Calculated properties

FePtPdNi (I-4m2) was studied in DFT (PBEsol), where its N(E) within ~0.2 eV of EF equals 0.984 states/eV per atom, its mean carrier speed at the Fermi energy equals 2.789 10⁵ m/s, its electron spin polarization in an energy window around EF equals -47.37 %, its maximum site-projected spin moment equals 3.030 μ_B, its magnetocrystalline anisotropy energy (MAE, easy axis positive) equals 0.333 meV/atom and its magnetocrystalline anisotropy energy per unit volume (positive values favor an easy axis) equals 4.106 MJ/m³.
Within r2SCAN+D3(BJ), TiSnSe2Te2 (P2/m) is found to have a N(E) within ~0.2 eV of EF of 0.325 states/eV per atom, an isotropic shear modulus μ (Hill approximation) of 14.53 GPa, an isotropic Young's modulus in the Voigt–Reuss–Hill (VRH) scheme of 37.67 GPa and a Hill-averaged Poisson ratio of 0.296.
Within N12, CoNi3 (P-6m2) (+1.5% biaxial strain in the (0001) plane, other dimensions held) (remark: doubtful: the average over energy may be far from the value at the Fermi level itself, and can even change the other way) is found to have a N(E) within ~0.2 eV of EF of 1.523 states/eV per atom.
Within r2SCAN+SOC, TiMoMgC (P63mc) (on the lattice of TiMoInC) is found to have a N(E) within ~0.2 eV of EF of 0.678 states/eV per atom.
Within DFT (PBEsol), Ta2Se3 (P21/m) (+3% biaxial strain in the (001) plane) is found to have a N(E) within ~0.2 eV of EF of 0.408 states/eV per atom, a strain energy per atom of 15.65 meV/atom and an average in-plane stress (tensile positive) of 4.034 GPa.
CdCu2O3 (Cmmm) was studied in mTASK, where its N(E) within ~0.2 eV of EF equals 0.295 states/eV per atom.
WRu (Pm-3m) was studied in SCAN, where its N(E) within ~0.2 eV of EF equals 1.249 states/eV per atom, its mean carrier speed at the Fermi energy equals 4.809 10⁵ m/s, its electron spin polarization in an energy window around EF equals 24.62 % and its maximum site-projected spin moment equals 0.550 μ_B.
ScAuPd4 (F-43m) (on the lattice of ErAuPd4) was studied in r2SCAN meta-GGA, where its N(E) within ~0.2 eV of EF equals 0.601 states/eV per atom, its isotropic shear modulus μ (Hill approximation) equals 49.41 GPa, its isotropic Young's modulus in the Voigt–Reuss–Hill (VRH) scheme equals 131.3 GPa, its elastic modulus C11 equals 181.6 GPa, its elastic modulus C12 equals 100.4 GPa and its elastic modulus C44 equals 56.33 GPa.